First-principles data

With r²SCAN, we obtain for Ir diffusion by exchange with a vacancy in Ti₅Si₃ (pentatitanium trisilicide) (P6₃/mcm) (substituting for Ti, as a complex with a vacant Ti site) a magnetic moment of Ir (at the transition state) of 0.04 μB, a relaxation volume (at the transition state) of -3.1 Å³, a shortest Ir-Si distance (at the transition state) of 2.47 Å and a shortest Ir-Ti distance (at the transition state) of 2.58 Å.